{"formula": "amorphous mixed oxide of indium, gallium and zinc in the atomic proportions 1:3:6", "case": "Zn atom (with a share of the trapped electrons; neighbours O at 2.02, 2.05 and 2.07 Å; nearest metal Zn at 2.51 Å; 5.13 Å from the defect) at interstitial H (charge -1; as a hydroxyl; nearest metals Zn at 2.5 Å, Zn at 2.6 Å, Zn at 2.7 Å, Ga at 2.8 Å and Ga at 2.8 Å)", "xc": "LAK ΔSCF on r2SCAN geometries", "remark": "not checked against measurements; a learned potential made the glass; metals trap two of the electrons, and in HSE06 such forms are almost never as stable as charge +1; without the cell's charged background, about 0.2 eV higher per unit of positive charge", "Zn 2p binding energy relative to the average for zinc in the defect-free film [eV]": 0.13}
{"formula": "Ca/Si co-substituted wurtzite GaN with cation-site fractions of 8.33% Ca and 8.33% Si", "case": "stress-free, one Ga40Ca4Si4N48 SQS, most favourable unconstrained ferroelectric reversal path identified in a cell of 48 f.u.", "xc": "HSE06 on r2SCAN+rVV10 geometries", "remark": "not checked against measurements", "switching barrier Eb [meV per formula unit]": 88.3}
{"formula": "glassy Ga2O3", "case": "O atom (neighbours Ga at 1.90 Å (which has 4 O), Ga at 2.00 Å (4 O), Ga at 2.12 Å (4 O), Ga at 2.14 Å (5 O); 2.28 Å from the defect) at an O vacancy (charge 0; the missing O was bonded to 3 Ga; nearest metals Ga at 1.5 Å, Ga at 1.7 Å, Ga at 2.0 Å, Ga at 2.8 Å and Ga at 3.1 Å)", "xc": "LAK with a full core hole on r2SCAN geometries", "remark": "such values missed their lab check; a learned potential made the glass", "shift in the O K-edge absorption threshold with respect to the same atom without the defect [eV]": -0.41, "O K-edge XAS centroid shift vs. the same atom in the defect-free structure [eV]": -0.25}
{"formula": "bare Ru(0001)", "case": "reaction Ru(chd)(CO)3 → Ru(chd)(CO)2* + CO* (Ru(chd)(CO)3 = tricarbonyl(1,3-cyclohexadiene)ruthenium), 1.01 nm² cell, gas at 10 Pa", "xc": "transition-state theory on optB88-vdW//r2SCAN+rVV10", "remark": "r2SCAN+rVV10 missed its lab check on sticking probabilities", "log10(r_net / s⁻¹) per site at 150 °C, competing reactions neglected": 4.2, "log10(r_net / s⁻¹) per site at 250 °C, competing reactions neglected": 4.2, "log10(r_net / s⁻¹) per site at 350 °C, competing reactions neglected": 4.1, "log10(r_net / s⁻¹) per site at 450 °C, competing reactions neglected": 4.1}
{"formula": "amorphous InGaO_x (In/Ga = 1/2)", "case": "O atom (bonded to 1 In and 2 Ga at 1.86 to 2.14 Å), no defects, quench #2", "xc": "LAK on r2SCAN geometries", "remark": "such values missed their lab check; a learned potential made the glass", "¹⁷O quadrupolar coupling constant C_Q [MHz]": 3.09}
{"formula": "GaMe3 adsorbed on α-cristobalite SiO2(101) with 2.4 OSiMe3 and 2.4 OH per nm²", "case": "0.61 intact molecules per nm²", "xc": "r2SCAN+rVV10", "remark": "distant slab atoms move, so it may depend on the cell's size; one of several forms of this termination", "Q_Bader(adsorbate), net [e]": -0.01, "adsorption-induced vacuum level shift [eV]": 0.25}
{"formula": "loss of one Cl atom from adsorbed AlClF to the surface, forming AlF* and Cl*, on Al-terminated RuAl(100)", "xc": "rev-vdW-DF2", "remark": "this method missed its lab check", "transition-state energy relative to the adsorbed reactant [eV]": 0.39}
{"formula": "interstitial H in amorphous InGaZnO4", "xc": "HSE06 (relaxed in HSE06)", "remark": "a learned potential made the glass; probably too shallow; leaves out levels buried in the valence band", "site-to-site spread (SD) of the occupied H Kohn-Sham eigenvalue, charge state -1 [eV]": 0.22}
{"formula": "the Σ17 (530)[001] symmetric tilt grain boundary in bcc Mo", "xc": "PBEsol + Landauer transport", "remark": "the same calculation in r2SCAN missed its lab check", "Sharvin-corrected specific resistance [fΩ m²]": 0.815, "mean reflection coefficient for electrons [%]": 50.2, "area-normalised Landauer conductance, G/A [×10¹⁵ S/m²]": 0.6157}
{"formula": "vacancy-compensated Ca-doped Pca2₁ ZrO2, Ca on 3.12% of cation sites and vacancies on 1.56% of O sites", "case": "(111)-oriented film at +2% biaxial strain, single Zr31CaO63 special quasirandom structure", "xc": "r²SCAN", "remark": "not checked against measurements", "calculated band gap Eg (counting any defect levels) [eV]": 3.96}
{"formula": "YAl3N4", "sg": "No. 8", "case": "magnesium at the aluminum position, ordered compound, not a random alloy, Wyckoff site 2a, 4 × N at d_avg = 1.95 Å", "xc": "HSE06", "d_min(Mg–N), q = +1 [angstrom]": 2.03, "Mg off-site displacement, q = +1 [angstrom]": 0.55, "d_min(Mg–N), q = -1 [angstrom]": 2.04, "Mg off-site displacement, q = -1 [angstrom]": 0.05}
{"formula": "SiH3F* dissociation to SiH2F* + H* on the Ti5Si3(0001) surface exposing both Si and Ti", "xc": "rev-vdW-DF2", "remark": "not checked against measurements; the program warned about an electronic state", "reaction energy for separately adsorbed reactants and products [eV]": -0.95}